DFT results

1. tetragonal Co3NiHf8 in P4/mmm, +1.5% biaxial strain parallel to (001): PET-OMat-S (machine-learned potential) volume 18.0 Å³ per atom
2. tetragonal InAu2O4 in I4_1/a: MACE-MPA-0 (machine-learned potential) formation energy -0.70 eV per atom
3. orthorhombic FeAgCo4 in Pmm2: PBEsol+DMFT largest lasting moment of a d shell in the paramagnet 2.273 μB, largest instantaneous moment of a d shell 2.606 μB
4. monoclinic Zr3Pb2O8 in C2/m, +1% biaxial strain parallel to (010): DFT-PBEsol energy relative to the unstrained cell 1.196 meV/atom, mean in-plane stress, positive in tension 1.283 GPa
5. WNb2S4Se2 in P3m1, +3% biaxial strain in the (0001) plane: r2SCAN+D3(BJ) volume 21.3 Å³ per atom
6. Ca5Te4Se in C2/m: DFT-r2SCAN formation energy -1.99 eV per atom
7. trigonal InPd3NiSb in P3m1: AM05 density of states within about 0.2 eV of the Fermi level 0.582 states/eV per atom
8. Sr3MoS6 in C2/m: DFT-HSE06 calculated smallest direct gap 0.716 eV
9. HfWV2C4 in C2/m: r2SCAN+D3(BJ) formation energy -0.52 eV per atom
10. rhombohedral Ba3SeO6 in R-3: DFT-PBEsol bulk modulus 106 GPa
11. orthorhombic Nb5B6 in Cmmm, uniaxial [010] strain of +1%: DFT-r2SCAN density of states within about 0.4 eV of the Fermi level 0.280 states/eV per atom, energy relative to the unstrained cell 1.607 meV/atom, uniaxial stress, positive in tension 4.773 GPa
12. GdSiO in R-3m: MACE-MPA-0 (machine-learned potential) lowest optical phonon at the zone centre (negative if imaginary) 94.14 cm⁻¹
13. monoclinic ordered Ba2CaSn0.5Ge0.5Te4 in C2/m: GLLB-SC (remark: doubtful) hole mass (harmonic mean over directions) 0.924 m_e
14. trigonal MoHfSi3C5 in P3m1: DFT-PBEsol formation energy 0.02 eV per atom
15. Ta2NbTe4 in Pm: DFT-PBEsol density of states within about 0.4 eV of the Fermi level 0.401 states/eV per atom
16. orthorhombic CSe2 in Cmce, under 6 GPa: DD-r2SCANH calculated band gap 1.53 eV
17. orthorhombic ordered Si1.5Ge0.5C in Cmc2_1, uniaxial [100] strain of +1%: DFT-HSE06 lattice constant a 10.12 Å, lattice constant b 5.750 Å, lattice constant c 5.444 Å, density 3.795 g/cm³, mean distance to the nearest neighbour 1.988 Å, shortest distance from C to its first shell of neighbours 1.915 Å
18. Sr6SnSiNF in F-43m: PET-MAD-S 1.6 (machine-learned potential) shear modulus (Hill average) 31.51 GPa, Young's modulus (Hill average) 75.17 GPa, elastic constant C11 78.32 GPa, elastic constant C12 22.02 GPa, elastic constant C44 33.97 GPa, Poisson's ratio (Hill average) 0.193
19. tetragonal Al2CuNiIr2 in P4mm, uniaxial strain ∥ [110]: -3.6%, transverse dimensions constant: DFT-r2SCAN mean distance to the nearest neighbour 2.458 Å, shortest distance from Ni to its first shell of neighbours 2.389 Å, longest distance from Ni to its first shell of neighbours 2.917 Å
20. monoclinic AgKO2 in C2/c: vdW-DF2 volume 21.1 Å³ per atom
21. YMnNiGe2 in I-4m2: PET-OMat-S (machine-learned potential) bulk modulus 92 GPa
22. cubic ZnV3 in Pm-3m: LAK density of states within about 0.2 eV of the Fermi level 0.691 states/eV per atom, mean Fermi velocity 3.535 10⁵ m/s, spin polarisation near the Fermi level -10.47 %, largest spin moment on one atom 0.557 μB
23. tetragonal W5VTa4 in P4/mmm: r2SCAN+rVV10 density of states within about 0.2 eV of the Fermi level 0.714 states/eV per atom
24. ZnMg4Se2Te3 in C2/m: DFT-PBEsol volume 23.4 Å³ per atom
25. orthorhombic Ni4Co2FeMn in Pmm2: SevenNet-0 (machine-learned potential) lowest optical phonon at the zone centre (negative if imaginary) 115.2 cm⁻¹
26. DyFe3B2 in P6/mmm, +2.25% shear strain between [11-20] and [0001]: DFT-PBEsol mean distance to the nearest neighbour 2.174 Å, shortest distance from B to its first shell of neighbours 2.031 Å, longest distance from B to its first shell of neighbours 2.071 Å
27. tetragonal AuTl2K3O2Te in P-4m2: DFT-HSE06 calculated band gap 1.42 eV
28. trigonal ordered PbI1.5Br0.5 in P-3m1: MN12-SX calculated smallest direct gap 2.462 eV, hole mass (harmonic mean over directions) 0.860 m_e
29. cubic AlAgPtRh in F-43m, under 5 GPa: TM density of states within about 0.2 eV of the Fermi level 0.596 states/eV per atom, mean Fermi velocity 4.353 10⁵ m/s
30. orthorhombic Rh2Cu2WTi in Imm2: DFT-HSE06 (remark: doubtful: it includes the strain energy of another functional's geometry) formation energy 0.03 eV per atom
31. cubic BiAgSrBa in F-43m: AM05 volume 34.0 Å³ per atom
32. tetragonal Pd2Co3Fe3 in P4mm: MACE-MPA-0 (machine-learned potential) volume 12.7 Å³ per atom